Simulation summary

We ran DFT (r2SCAN) on an O atom (bonded to 4 Zn; 2.65 Å from the defect) at an O vacancy (charge +2; the missing O was bonded to 5 Zn; nearest metals Zn at 2.3 Å, Zn at 2.3 Å, Zn at 2.4 Å, Zn at 2.6 Å and Zn at 2.7 Å) in amorphous Ga-Zn oxide (Ga:Zn = 1:5) (remark: not checked against measurements; a learned potential made the glass; includes a lasting rearrangement of the glass; without the cell's charged background, about 0.2 eV higher per unit of positive charge; with the core hole its sign may differ) and found that its initial-state O 1s core-level shift (CLS) from the mean O binding energy in the defect-free film is 0.41 eV and its change in the atom's initial-state O 1s binding energy on introducing the defect is 0.54 eV.

We ran HSE06-D3(BJ)//r2SCAN+rVV10 on the reaction B-O-H* + SiCl4 → B-O-SiCl3* + HCl (next cycle's ligand exchange; following O-H* + BCl3 → O-BCl2* + HCl and then O-BCl2* + H2O → O-BCl(OH)* + HCl and then O-BCl(OH)* + H2O → O-B(OH)2* + HCl; the grafted B is bonded to one O of the surface) on α-cristobalite SiO2(101) with 4.9 single silanols per nm² (1.63 nm² cell) and found that its theoretical electronic gap of the thin slab model with its surface states prior to the reaction step is 7.70 eV, its highest occupied level of the slab relative to the vacuum level before the reaction is -8.98 eV, its lowest unoccupied orbital energy of the unreacted slab on the vacuum scale is -1.28 eV, its theoretical gap between the highest occupied and lowest unoccupied levels of the reacted thin slab (surface states included, any gaseous product removed) is 7.52 eV, its highest occupied level of the slab relative to the vacuum level after the reaction and removal of any gaseous product is -8.76 eV and its position of the reacted slab's lowest empty electronic state relative to E_vac after release of any product gas is -1.24 eV.

When Tc on Ti's site in rutile TiO2 (P42/mnm) (charge 0, spin 3/2, about D2h symmetry, nucleus: Ti with 6 O at 1.92 to 1.99 Å, 3.57 Å from the atom with the most spin, mean of 4 alike) is calculated with PBEsol on HSE06 geometries (remark: not checked against measurements), the ⁴⁷Ti quadrupolar coupling constant is -14.2 MHz.

When a surface W atom (bonded to 2 O and 10 W, and to N of the adsorbate; 1.0 Å below the adsorbate-free surface's top heavy atom) beside the adsorbed product of the step Hf(NMe2)4 → Hf(NMe2)3* + NMe2* on W(110), with half a layer of O in threefold hollows (2×1) (coverage 0.88 per nm²) is calculated with r2SCAN ΔSCF on r2SCAN+rVV10 geometries (remark: its lab check passed, but had no case like this; the product may have lower forms), the binding energy of the W 4f7/2 photoemission line (zero at the Fermi level, calibrated using one measured line) is 31.90 eV, the EB(W 4f7/2) − EB(substrate W 4f7/2) is 0.51 eV, the W 4f7/2 BE shift from the substrate line (initial-state part only) is 0.57 eV and the W 4f7/2 XPS shift due to final-state effects, measured from the substrate's own peak is -0.06 eV.

When a free-standing (010) slab of nonpolar orthorhombic (Pbcn) HfO2 with 6 cation layers (indexed on a 4.9 × 5.7 × 5.2 Å cell, with 1 H2O taken up on each face per 25 Å² cell) is calculated with one-shot HSE06 on r2SCAN+rVV10 orbitals and geometries (remark: this method missed its lab check; it may have no barrier to the lower form; sensitive to the arrangement of H; only metastable; the k-mesh can miss a band edge), the IE from the bulk valence band edge (two-face mean) is 8.01 eV.

We ran DFT (r2SCAN) on the vacancy-yttrium pair (v_O–Y_Al) in corundum (alumina) (charge +2) and found that its net Bader charge of one oxygen atom located 3.6 Å from the center of the defect, for the higher-valued of 2 kinds of site there is -1.60 e, its q_Bader(O) averaged over 2 atoms 3.7 Å from the defect center is -1.69 e, its q_Bader(O) for one atom 3.8 Å from the defect center is -1.69 e, its q_Bader(O) for one atom 3.9 Å from the defect center is -1.67 e, its q_Bader(Al) for one atom 4.3 Å from the defect center is 2.50 e and its q_Bader(O) for one atom 5.1 Å from the defect center is -1.67 e.

We ran transition-state theory with Eckart tunneling on ωB97M-V//ωB97X-D3(BJ) on the gas-phase reaction between IrH(CO)4 and NH2 yielding Ir(CO)4 and NH3 by abstraction (remark: not checked against measurements; overstated, as the saddle lies below the reactants; strong spin-orbit coupling is left out) and found that its log10 of the per-collision reaction probability at 100 °C in the high-pressure limit is -4.0, its log10 of the per-collision reaction probability at 200 °C in the high-pressure limit is -3.9, its log10 of the per-collision reaction probability at 300 °C in the high-pressure limit is -3.9 and its log10 of the per-collision reaction probability at 400 °C in the high-pressure limit is -3.8.

When CH3 adsorbed on Ru(10-15) precovered with 1.8 acac per nm² (1.69 nm² cell, acac: acetylacetonate) is calculated with RPBE//rev-vdW-DF2 (remark: the same calculation in rev-vdW-DF2 missed its lab check on clean surfaces; the clean surface's cell may differ in width), the adsorption energy difference from the bare surface (positive if weaker) is 0.31 eV.